Computed values

amorphous Ga-Zn-O with Ga:Zn = 1:2, O atom (bonded to 1 Ga and 3 Zn; 3.09 Å from the defect) at an O vacancy holding two H (charge 0; as two H on metals; the missing O was bonded to 1 Ga and 3 Zn; nearest metals Ga at 1.7 Å, Zn at 2.2 Å, Zn at 2.4 Å, Zn at 2.5 Å and Zn at 3.3 Å) | r2SCAN meta-GGA (remark: not checked against measurements; a learned potential made the glass; includes a lasting rearrangement of the glass; with the core hole its sign may differ) | initial-state O 1s binding-energy shift (relative to its element's mean in the defect-free film) 0.71 eV | initial-state O 1s binding-energy shift (relative to the same atom without the defect) 0.35 eV
bixbyite In2O3 (space group No. 206), gallium at the indium position adjacent to an indium-site vacancy, at In sites with 6 O neighbors (average 2.19 Å) and 6 O neighbors (average 2.19 Å), spin moment 1 μB in the 0 charge state and 0 μB in the -1 charge state | DD-r²SCAN (remark: the host also self-traps holes; such values missed their lab check) | emission width at 0 K (hole capture at charge -1) 0.52 eV
La-doped m-HfO2 (P21/c), 6.25 cat% La, with 1.56% compensating O vacancies, epitaxially strained to the (111) plane of the polar phase at +2% biaxial strain, in its own lowest-energy orientation, single Hf30La2O63 SQS | r²SCAN+rVV10 (remark: not checked against measurements) | energy relative to the polar Pca21 film -3.6 meV per formula unit
AlN, arsenic at the aluminum position, net magnetization 1 μB (q = -3), 0 μB (q = -4) | DD-r²SCAN (remark: one charge is never the lowest (negative U); an unsure charge correction; such values missed their lab check) | emission width at 0 K (hole capture at charge -4) 0.52 eV
the reaction NbBr5* + Si* → NbBr4* + SiBr* on Si-terminated NbSi2(10-12) precovered with 13.7 Si per nm², 1.53 nm² cell | harmonic transition-state theory on RPBE//rev-vdW-DF2 (remark: the surface itself rearranges; the layer has a lower arrangement that the search missed; may be too fast, as any rise to the separated fragments isn't counted) | log10 of the forward rate constant in s⁻¹ (200 °C, per site at unit coverages) 7.9 | log10 of the forward rate constant in s⁻¹ (300 °C, per site at unit coverages) 8.8 | log10 of the forward rate constant in s⁻¹ (400 °C, per site at unit coverages) 9.5
the reaction MoOF4* → MoOF3* + F* on Mo(110) precovered with 10.7 NH per nm², 1.12 nm² cell | r²SCAN+rVV10//rev-vdW-DF2 (remark: the same calculation in rev-vdW-DF2 missed its lab check on clean surfaces' barriers; the barrier may be too high, as the path starts above the reactants' lowest state; the layer rearranges into a higher form than its reference, and a lower one may exist) | activation barrier from the adsorbed reactant 0.64 eV | energy of the transition state relative to the gas-phase reactant -2.33 eV | energy of the transition state less that on the clean surface, both relative to the gas 1.77 eV
BiSbTe3 (space group No. 10), ruthenium at the antimony position, alloy with ordered site occupancies | HSE06 hybrid DFT (remark: an unsure finite-size correction; spin-orbit coupling matters here, and is left out; less sure for a partly filled d or f shell; this method missed its lab check) | transition level above valence band (0/-1) 0.07 eV | transition level below conduction band (0/-1) 0.56 eV
GaAlAs2 (P-4m2) with Zn on 6.25% of the Al sites (6.8×10²⁰ cm⁻³), ordered alloy, periodic array of neutral dopants, at the undoped r2SCAN lattice, no spin-orbit coupling | r2SCAN meta-GGA (remark: not checked against measurements) | shift of the valence band edge on doping (aligned at the host's cores) 0.097 eV | spectral weight kept by the valence band edge 96 % | share of the valence band edge on Zn 2.2 % | shift of the conduction band edge on doping (aligned at the host's cores) 0.042 eV | spectral weight kept by the conduction band edge 99 % | share of the conduction band edge on Zn 0.3 %
chlorinated α-Al2O3(0001) (5.1 nm⁻² terminal Cl, 5.1 nm⁻² bridging OH), reaction O-H* + InMe3 → O-InMe2* + CH4 (first ligand exchange), simulation cell of area 1.37 nm² | r²SCAN+rVV10 (remark: not checked against measurements) | reaction energy (from the separated reactants to the separated products) -1.42 eV
germanium in place of an nickel atom in amorphous Ni50Ta50, mean value over the sites sampled | RPBE on r²SCAN geometries (remark: not checked against measurements; a learned potential made the glass; only 2 sites gave a value; sites were chosen for an easy hop of the host's atom) | binding energy to a neighbouring Ni vacancy (positive if they attract) 0.12 eV | barrier to hop into a neighbouring Ni vacancy 1.13 eV
rhombohedral LaAlO3 (space group No. 167), hafnium at the aluminum position adjacent to a lanthanum-site vacancy, minimum-energy configuration at every charge state | DD-r²SCAN (remark: rough, as the host's stress is far from linear; the supercell may bias an open shell's anisotropy; not checked against measurements) | lowest principal value of the elastic dipole (positive if it expands the crystal) (charge -1, Fermi level at the valence band top) 8.2 eV | middle principal value of the elastic dipole (positive if it expands the crystal) (charge -1, Fermi level at the valence band top) 24.1 eV | highest principal value of the elastic dipole (positive if it expands the crystal) (charge -1, Fermi level at the valence band top) 25.2 eV
H3PO4 attack on a Zr(OH)3-OZr(OH)3 cluster representing ZrO2 with Zr–O bond rupture in aqueous medium, extra explicit H2O: 3, etchant: 1 mol/L, path: alternative to lowest found, mechanism: metal binds incoming group first | LC-ωPBE-D3(BJ)/SMD//B3LYP-D4 (remark: this method missed its lab check; the metal has fewer neighbors than in many solids, so may react far more easily than its film; the metal may hold too few waters; ωB97M-V's barriers on metals are below measured ones; forms with a further bridge, which can be much lower, were left out) | Gibbs energy barrier at 25 °C (largest rise from the reactants or any minimum reached first) 58.3 kJ/mol
pristine (111) facet of Ir, ordered monolayer of the thiol C11H24S (R-SH → RS* + ½ H2, R = undecyl), 3.93 molecules/nm², 1 per cell | r²SCAN+rVV10 on rev-vdW-DF2 geometries (remark: not checked against measurements) | work function of the uncoated surface 5.63 eV
substitutional La on the Zr site with a paired O vacancy at the 180° domain boundary on the (100) plane in polar Pca2₁ ZrO2, tetragonal pattern reversed, polar layers in register, charge +1, defect at (0, 0, 0) and (-0.25, -0.25, 0.25) in the non-polar parent cell, 3-fold O site, one defect per 51 Å² of wall | PBEsol on r²SCAN+rVV10 geometries (remark: not checked against measurements; a lower state, in which the wall leaves or distant rows reverse, isn't counted; the wall slides freely from some places; the wall is held partway through a step, so it depends on the defects' spacing; uncorrected for its images' field, which can attract the wall) | binding energy to the wall (positive if they attract) 0.940 eV
α-GeSe (space group No. 62), bismuth at the selenium position | DD-RSH-CAM | distance from the Bi atom to its nearest neighbour, Ge (charge +1) 2.77 Å | displacement of the Bi atom from the lattice site (charge +1) 0.41 Å | distance from the Bi atom to its nearest neighbour, Ge (charge 0) 2.76 Å | displacement of the Bi atom from the lattice site (charge 0) 0.12 Å | distance from the Bi atom to its nearest neighbour, Ge (charge -1) 2.75 Å | displacement of the Bi atom from the lattice site (charge -1) 0.19 Å
elementary step CH2CNCH* → CH2CN* + CH* on CoSi2(110) with mixed Co/Si termination | harmonic transition-state theory on rev-vdW-DF2 (remark: this method missed its lab check on barriers) | log10 of the forward rate constant in s⁻¹ (200 °C) 1.3 | log10 of the forward rate constant in s⁻¹ (300 °C) 3.4 | log10 of the forward rate constant in s⁻¹ (400 °C) 4.9 | log10 of the backward rate constant in s⁻¹ (300 °C, per site at unit coverages) 3.2
F-covered GaN(0001) having three F atoms for each four uppermost Ga, at an adsorbed HF coverage of 1.0 nm⁻², reaction HF(g) → HF(surface, split or whole), cell area 1.05 nm² | rev-vdW-DF2//r²SCAN+rVV10 (remark: not checked against measurements; the polar slab has an unscreened field) | mean reaction energy (from zero up to this coverage) -1.05 eV
Al3Sc (space group No. 221), L1₂ structure, shear on (001) along [110], all other stresses relaxed | r2SCAN meta-GGA | true shear stress (at 21% shear strain) 11.8 GPa
amorphous Si3N4 with 4.3 NH2 and 4.3 NH per nm², etch step (*N)2Si(OH)2 + H2O(g) → (*N)Si(OH)3 + *NH (H2O breaking the Si-N back bond; once the site has reacted with 1 H2O), at the Si that starts bonded to O at 1.65, O at 1.66, N at 1.74 and N at 1.74 Å, whose 1.74 Å bond breaks, 1.16 nm² cell | transition-state theory on RPBE//r²SCAN+rVV10 (remark: r2SCAN+rVV10 missed its lab check on barriers; its edge-sharing tetrahedra may be unusually reactive; one patch of a glass that a learned potential made; one site of one small amorphous model; the surface is metastable, as it has a lower form) | log10 of the rate of crossing the barrier in s⁻¹ (from the gas at 1 Torr, per free site, 25 °C) -19.8 | log10 of the rate of crossing the barrier in s⁻¹ (from the gas at 1 Torr, per free site, 250 °C) -10.6 | log10 of the rate of crossing the barrier in s⁻¹ (from the gas at 1 Torr, per free site, 600 °C) -5.5 | log10 of the rate constant of crossing the barrier in s⁻¹ (from the adsorbed state, 25 °C) -11.0
amorphous In-Ga-O with In:Ga = 2:1, O atom (bonded to 2 In and 1 Ga; 3.42 Å from the defect) at an O vacancy (charge 0; the missing O was bonded to 2 In and 2 Ga; nearest metals In at 1.8 Å, Ga at 1.8 Å, In at 2.1 Å, Ga at 2.3 Å and Ga at 3.7 Å) | HSE06 on r²SCAN geometries (remark: such values missed their lab check; a learned potential made the glass) | quadrupole coupling C_Q of ¹⁷O 5.86 MHz
VN (space group Fm-3m), in shear on (110) along [1-10], other stresses relaxed | r2SCAN meta-GGA (remark: in r2SCAN the structure is unstable, or nearly so, even before it's strained; run without spin, though a magnetic state lies lower at the highest stress) | true shear stress (at 21% shear strain) 29.7 GPa | true shear stress (at 24.5% shear strain) 29.0 GPa | true shear stress (at 28% shear strain) 26.6 GPa
amorphous In-Ga-O with In:Ga = 1:2, O atom (bonded to 3 Ga; 3.17 Å from the defect) at an O vacancy (charge +2; the missing O was bonded to 3 Ga; nearest metals Ga at 1.9 Å, Ga at 2.2 Å, Ga at 2.6 Å, In at 2.8 Å and Ga at 3.1 Å) | r2SCAN meta-GGA (remark: such values missed their lab check; a learned potential made the glass; includes a lasting rearrangement of the glass) | quadrupole coupling C_Q of ¹⁷O 4.81 MHz | field-gradient asymmetry η 0.65
bare, unpassivated (110) GaAs, Cl atom (bonded to As of the surface) of reacted ClF3 (split into Cl (on As), F (on As) and 2 × F (on Ga)), areal coverage of 0.74 per square nanometer | r²SCAN on r²SCAN+rVV10 geometries (remark: other products may be lower) | Bader charge of Cl (ground state) -0.48 e | Bader charge of Cl (with the core hole, counting its charge) 0.11 e | adsorbate's gain of Bader electrons with the core hole (which overstates the charge transfer) 0.37
antipolar Pbca phase of ZrO2, epitaxial constraint: polar phase (101), biaxial strain +3%, orientation chosen by lowest energy for this phase | r²SCAN+rVV10 | volume per cation site 34.45 Å³ | mean in-plane stress (positive if tensile) 6.5 GPa
Ca/Zr co-doped BaTiO3 perovskite (4 Ca replacing Ba and 4 Zr replacing Ti per 8 f.u.), one SQS realization, zero-stress geometry, s.g. P1 | HSE06 on r²SCAN+rVV10 geometries (remark: not checked against measurements) | calculated band gap 4.1 eV
IrO2 (space group No. 136), silver at the oxygen position | PBEsol on r²SCAN geometries (remark: not checked against measurements) | solution energy (against bulk Ag and O2) 6.84 eV
otherwise clean Ge (001)-2×1 surface with +1.5% in-plane lattice strain, reaction SiH2Cl* → SiH2* + Cl* (decomposition of an adsorbed fragment; the group's Cl moves to a surface Ge atom that is three or more bonds from its site, and its Si atom bonds to a surface Ge atom that is two bonds from its site) at the two atoms of one dimer (Ge-SiH2Cl and Ge-Cl), surface supercell of 2.64 nm² | r²SCAN+rVV10 (remark: a state with two lone dangling bonds may have a lower, spin-polarized form) | length of the new Cl-Ge bond in the product 2.20 Å | length of the new Si-Ge bond in the product 2.47 Å
adsorbed CO on 4H-SiC(000-1):H with every surface C site bearing one H, intact molecule, surface coverage 1.02 nm^-2 | r²SCAN+rVV10 | shortest nonbonded distance from adsorbate C to surface H 2.79 Å | largest change in C-O bond length on adsorption 0.000 Å
ordered Hf0.5Zr0.5O2 (space group No. 7), aluminum at the hafnium position adjacent to nitrogen at the oxygen position, polar orthorhombic phase, alternating Hf and Zr (001) planes, +1 charge state, 3-fold coordinated O site, C1 symmetry | HSE06 at r²SCAN's lattice | bond length N-O (at the defect) 1.397 Å | mean distance from Al to 2 O neighbours (for the defect's Al) 1.831 Å
amorphous multicomponent oxide with In, Ga and Zn cations in a mole ratio of 1:1:4, O atom (bonded to 1 In, 2 Ga and 1 Zn; 2.59 Å from the defect) at interstitial H (charge -1; as H on metal; nearest metals Zn at 1.6 Å, Ga at 2.2 Å, Ga at 2.6 Å, Ga at 3.0 Å and Zn at 3.1 Å) | r2SCAN meta-GGA (remark: not checked against measurements; a learned potential made the glass; usually not the lowest form at this charge; includes a lasting rearrangement of the glass; without the cell's charged background, about 0.2 eV higher per unit of positive charge; with the core hole its sign may differ) | initial-state O 1s binding-energy shift (relative to its element's mean in the defect-free film) 0.18 eV | initial-state O 1s binding-energy shift (relative to the same atom without the defect) -0.08 eV
amorphous multicomponent oxide with In, Ga and Zn cations in a mole ratio of 3:1:1, O vacancy with one H 2.4 Å away (charge 0; as H on metal; the missing O was bonded to 3 In and 1 Ga; the metals nearest to the vacant site are Ga at 1.6 Å, In at 2.3 Å, In at 2.5 Å, In at 3.6 Å and Ga at 3.8 Å) | HSE06 on r²SCAN geometries (remark: not checked against measurements; a learned potential made the glass; it may ionize in a larger cell; this form is never the stable one in HSE06) | standard deviation of the whole ESR pattern from In, Ga and H hyperfine splittings 148.6 mT | standard deviation of the whole ESR pattern from In, Ga and H hyperfine splittings (without the nucleus that adds most) 29.5 mT | participation ratio of the spin (as a share of a cell of about 170 atoms) 0.026
Ti-N bond-breaking reaction in wet etching of an oxidized titanium nitride surface (modeled as the cluster Ti(OH)3-NHTi(OH)3) by aqueous HBr, route starting with metal binding of the new group, in 1 M pre-associated etchant with 3 extra explicit solvent waters | PBE0-D3(BJ)/SMD//B3LYP-D4 (remark: this method missed its lab check; no saddle was found, so a constrained structure stands in for it; includes the metal's uptake of water; the metal may hold too few waters; forms with a further bridge, which can be much lower, were left out) | Gibbs energy of the second transition state relative to the separated reactants (Ti-N breaks, 25 °C) -18.1 kJ/mol